Calculated properties

crystal	space group	case	method	surface energy γ [J m-2]
ZrCu6Ga6	Immm	(110) surface	r2SCAN	1.44